DFT results

Li5NiCuSi2 [P3m1] / PBEsol / theoretical bandgap: 0.00 eV
defect chalcopyrite CdGa2Te4, start: r²SCAN / GW (G₀W₀@r2SCAN) / theoretical bandgap: 2.27 eV
tetragonal Ag2RbS4Ta [I-42m] / HSE06 / theoretical bandgap: 1.63 eV
cubic Be2RhTi [Fm-3m] / r2SCAN / theoretical bandgap: 0.00 eV
monoclinic Ga2GeS4 [P2] / HSE06 / theoretical bandgap: 1.66 eV
orthorhombic PaSi [Cmcm] / r2SCAN / theoretical bandgap: 0.00 eV
orthorhombic CCsNSe [Pnma] / HSE06 / theoretical bandgap: 4.93 eV
monoclinic GeO4W [P2/c] / HSE06 / theoretical bandgap: 3.03 eV
orthorhombic Ca2KO4Sc [Cmmm] / HSE06 / theoretical bandgap: 5.06 eV
triclinic ClLaO5Te2 [P-1] / r2SCAN+rVV10 / theoretical bandgap: 3.45 eV
RbF3 [R-3m] / r2SCAN / theoretical bandgap: 2.78 eV
Si3N4 [Pnma] / r2SCAN / theoretical bandgap: 4.47 eV; vs lab value: Si3N4 (amorphous): band gap 5.0 eV (stoichiometric)
Nb3SBr7 [P3m1] / HSE06 / theoretical bandgap: 1.60 eV
hexagonal AsNiSc [P63mc] / r2SCAN+rVV10 / theoretical bandgap: 0.00 eV
rhombohedral Br6In2Zr [R-3] / HSE06 / theoretical bandgap: 2.84 eV
PtGeS [Pmn21] / r2SCAN / theoretical bandgap: 0.32 eV
tetragonal F3HgRb [I4/mcm] / HSE06 / theoretical bandgap: 2.57 eV
tetragonal CNORb [P4/mmm] / HSE06 / theoretical bandgap: 5.56 eV
tetragonal scheelite BiVO4 [I41/a] / DD-r2SCANH with spin-orbit coupling / theoretical bandgap: 3.35 eV
hexagonal NaNbO2 [P-6m2] / HSE06 / theoretical bandgap: 2.14 eV
Li3CuO2 [R-3m] / HSE06 / theoretical bandgap: 3.64 eV
trigonal BiI3 [P-31m] / HSE06 / theoretical bandgap: 2.88 eV; vs lab value: BiI3 (rhombohedral, R-3): band gap 1.78 eV (indirect)
NaCaLuH6 [P-6] / r2SCAN / theoretical bandgap: 3.60 eV
orthorhombic AuKS [Cmcm] / G0W0 with spin-orbit coupling / theoretical bandgap: 3.49 eV